Q: What does r2SCAN give for CaLa2GeN [P4/mmm]?
A: The volume is 24 Å³ per atom.

Task: estimate the r2SCAN+U+rVV10 result for Cs2MoBrCl6 [P-1].
Answer: volume 32 Å³ per atom

Task: estimate the r2SCAN+U result for Rb2LiUCl6 [Fm-3m].
Answer: net spin moment 0.3 Bohr magnetons per atom

Task: estimate the r2SCAN result for Sr2PtAu3 [Pmm2].
Answer: absorption cross section per unit volume of a small sphere in water from 400 to 700 nm 16 μm²/μm³ and absorption cross section per unit volume of a small sphere in water from 700 to 1350 nm 12 μm²/μm³

Q: What does r2SCAN give for TaNi12Sn3 [P4/mmm]?
A: The Re(ε) at 633 nm is -10 and the dielectric loss factor ε″ at 633 nm wavelength is 23.

Task: estimate the r2SCAN+rVV10 result for Rb2K3InBr6 [C2/m].
Answer: minimum K–Br interatomic distance 3.25 angstrom, minimum In–Br interatomic distance 3.33 angstrom and minimum Rb–Br interatomic distance 3.37 angstrom

Task: estimate the r2SCAN result for Mg2SiS4 [I-42m].
Answer: average Bader volume per Mg atom 6.5 Å^3, average Bader volume per Si atom 5.7 Å^3 and average Bader volume per S atom 36.3 Å^3

Q: What does r2SCAN give for CaAl2C2 [P-3m1]?
A: The bulk-to-shear modulus ratio is 1.13, the compressional wave velocity is 9.77 km s⁻¹, the transverse acoustic velocity is 6.22 km s⁻¹, the average acoustic velocity is 6.84 km s⁻¹, the Debye temp. is 867 K and the κ_min is 2.2 W m⁻¹ K⁻¹.

Task: estimate the r2SCAN+U result for SCBO [I-42m].
Answer: average QTAIM charge of Sr 1.69 e, average QTAIM charge of Cu 1.19 e, average QTAIM charge of B 2.41 e and average QTAIM charge of O -1.48 e

Q: What does r2SCAN give for MoIr2Zn2 [Cmmm]?
A: The volume is 15 Å³ per atom.

Q: What does r2SCAN give for Mg5CuZn [P4/mmm]?
A: The magnitude of e²qQ/h at the Zn site is 2.33 MHz and the highest NQR transition frequency for Zn is 0.700 MHz.

Q: What does r2SCAN give for PdPt14Sb [Cmmm]?
A: The average QTAIM charge of Pd is 0.05 e, the average QTAIM charge of Pt is -0.08 e and the average QTAIM charge of Sb is 1.04 e.

Task: estimate the r2SCAN result for Y2Ru3Ge5 [Ibam].
Answer: R at λ = 450 nm 44 %, R at λ = 550 nm 45 %, R at λ = 633 nm 43 % and R at λ = 650 nm 44 %

Task: estimate the r2SCAN result for LaRh3Ge2 [P6/mmm].
Answer: G 87.4 GPa, Young modulus 222 GPa, Poisson's ratio ν 0.27, crystal density 9.38 g/cm³, bulk modulus 162 GPa and A_U 0.07

Q: What does r2SCAN+rVV10 give for CrH2C4PO4 [Cmce]?
A: The number of 3d electrons per chromium atom in filled states is 5.5, the occupied Cr 3d band centre relative to the VBM is -2.00 eV, the number of 1s electrons per hydrogen atom in filled states is 1.0, the occupied H 1s band centre relative to the VBM is -6.24 eV, the number of 2p electrons per carbon atom in filled states is 2.1 and the occupied C 2p band centre relative to the VBM is -6.02 eV.

Task: estimate the r2SCAN with spin–orbit coupling result for Li2HfSe3 [C2/m].
Answer: r2SCAN gap with SOC 1.47 eV

Task: estimate the r2SCAN+U result for CaFeV(P2O7)2 [P1].
Answer: calculated band gap 0.5 eV

Q: What does HSE06 give for CsRe3Se4Br2 [P21/c]?
A: The calculated min. direct gap is 2.32 eV, the calculated electronic band gap E_g with SOC included is 2.03 eV and the calculated smallest direct gap including spin–orbit coupling (SOC) is 2.21 eV.

Task: estimate the r2SCAN+rVV10 result for C12H8BrFO [Cc].
Answer: magnitude of e²qQ/h at the Br site 547 MHz, highest NQR transition frequency for Br 274 MHz, principal EFG component V_zz at the F site 27.6 ×10²¹ V/m² and electric field gradient asymmetry η at the fluorine nucleus 0.16

Q: What does r2SCAN+U+rVV10 give for Rb3Mn2PdCl9 [P-3m1]?
A: The ΔE_hull is 15 meV atom⁻¹ and the crystal density is 3.51 g/cm³.

Task: estimate the r2SCAN result for La2Ni3IrGe4 [P-4m2].
Answer: G 61.5 GPa, Young modulus 159 GPa, Poisson's ratio ν 0.29, crystal density 8.93 g/cm³, bulk modulus 128 GPa and A_U 0.51

Task: estimate the r2SCAN+rVV10 result for C5H5N3O [P21/c].
Answer: number of 2p electrons per nitrogen atom in filled states 3.8 and occupied N 2p band centre relative to the VBM -4.06 eV

Q: What does r2SCAN give for Sb-121 Moessbauer spectrometry of Mn3Sb(PO4)6 [R3]?
A: The δ(Sb) relative to InSb is 10.16 mm/s, the quadrupole coupling eQV_zz at the Sb site is 0.39 mm/s, the principal EFG component V_zz at the Sb site is -0.88 ×10²¹ V/m² and the electric field gradient asymmetry η at the antimony nucleus is 0.00.

Q: What does r2SCAN give for TiNb2Mn [I4/mmm]?
A: The width of the hyperbolic frequency range is 0.00 eV and the mean imaginary dielectric constant ε₂ due to interband transitions at wavelengths of 800 to 2500 nm is 47.

Q: What does r2SCAN+rVV10 give for C16H32N6NiO14 [P-1]?
A: The electron effective mass at 6° from the normal to the bc plane is 5.2 m_e and the electron effective mass m_e* at 12° to [011] is 20 m_e.

Q: What does HSE06 give for MnTiSb2O8 [Cmmm]?
A: The max abs(m) in Mn atomic spheres is 4.21 Bohr magnetons.

Task: estimate the r2SCAN+rVV10 result for Sr2LaPaAs4 [P2/m].
Answer: principal EFG component V_zz at the La site 4.52 ×10²¹ V/m², electric field gradient asymmetry η at the lanthanum nucleus 0.52, magnitude of e²qQ/h at the La site 22.5 MHz and highest NQR transition frequency for La 4.69 MHz

Q: What does r2SCAN give for Y10Si17 [Imm2]?
A: The G is 66.2 GPa, the Young modulus is 159 GPa, the Poisson's ratio ν is 0.20, the crystal density is 4.23 g/cm³, the bulk modulus is 88.8 GPa and the A_U is 0.30.

Q: What does r2SCAN give for KYHP3O10 [P-1]?
A: The E_form is -2.6 eV per atom.

Q: What does r2SCAN give for Y2Au5Ga3 [Cmc21]?
A: The number of 4p electrons per gallium atom in filled states is 2.5 and the band center ε_4p − E_F of occupied Ga states is -3.37 eV.

Q: What does r2SCAN+U give for BeCoSi2O6 [Ibam]?
A: The average QTAIM charge of Be is 1.77 e, the average QTAIM charge of Co is 1.39 e, the average QTAIM charge of Si is 3.35 e and the average QTAIM charge of O is -1.64 e.

Q: What does r2SCAN give for Y2AlSi2 [Immm]?
A: The mean imaginary dielectric constant ε₂ due to interband transitions at wavelengths of 800 to 2500 nm is 19.